Computed values

[transition-state theory on rev-vdW-DF2//r2SCAN+rVV10] amorphous Al2O3 with 7.2 OH per 100 Å² of surface, bis(ethylcyclopentadienyl)ruthenium adsorbed, 1.11 nm² supercell, gas pressure 10 Pa (remark: not checked against measurements; includes a surface proton's move; one patch of a glass that a learned potential made; the slab has a lower form): log₁₀ of the equilibrium fractional surface coverage of the undissociated molecule at 250 °C, reactions excluded = -5.2
[HSE06] cubic scandium sesquioxide, Mg in an interstitial position (remark: a lower state may be missing; the carriers may be the host's own; a further charge may be stable; this method missed its lab check): highest thermodynamically stable charge state = 2 e, lowest stable defect charge state = 0.00 e
[ωB97M-V//ωB97X-D3(BJ)] the gas-phase dissociative electron attachment e⁻ + PbH → Pb + H⁻ (remark: not checked against measurements; an atom's spin-orbit lowering may be too small): 0 K thermochemical limit for the reaction = 1.22 eV
[r2SCAN-D4//ωB97X-D3(BJ)] gas-phase dissociation GeMe3(OSiMe3) → GeMe2(OSiMe3) + CH3 (remark: not checked against measurements): D_0 = 3.15 eV
[CCSD(T)-corrected RPA+rSE//r2SCAN+rVV10] HNMe2 adsorbed on β-Si3N4(0001) with 6.0 NH2 and 6.0 NH per nm², adsorbed as the whole molecule, 0.67 per square nanometre (remark: not checked against measurements): adsorbate binding energy E_b (more negative = stronger binding) = -0.34 eV
[rev-vdW-DF2] near-surface diffusion of O deeper into Co/Si-terminated CoSi(100), 1.3 O atoms/nm², from the lowest-energy site within 2.15 Å below the surface to the lowest-energy site at a depth of 2.15–4.3 Å (remark: not checked against measurements; a lower route may have been missed): ZPE-uncorrected overall barrier = 1.44 eV, ZPE correction to E_a = -0.03 eV, rate prefactor ν at 300 °C = 9.8e+12 s⁻¹
[LAK on r2SCAN geometries] amorphous In-Ga-Zn oxide (In:Ga:Zn = 1:4:1), O atom (neighbours Ga at 1.86 Å (which has 5 O), Ga at 1.93 Å (4 O), Ga at 1.99 Å (4 O), Zn at 2.38 Å (5 O); 2.2 Å from the defect) at an O vacancy holding one H (charge +1; as H on metal; the missing O was bonded to 3 Ga; nearest metals Ga at 1.8 Å, Ga at 2.0 Å, Ga at 2.2 Å, Ga at 3.1 Å and Zn at 3.1 Å) (remark: such values missed their lab check; a learned potential made the glass): ¹⁷O quadrupolar coupling constant C_Q = 5.14 MHz, quadrupolar asymmetry parameter η_Q = 0.26
[ωB97M-V//r2SCAN+rVV10] SiMe3(OMe) adsorbed on amorphous SiO2 with 4.1 OH per nm², adsorbed as the whole molecule, 0.69 per square nanometre (remark: the same calculation in r2SCAN+rVV10 missed its lab check; one small patch, and a learned potential made the glass; the surface is metastable, as it has a lower form): adsorbate binding energy E_b (more negative = stronger binding) = -1.09 eV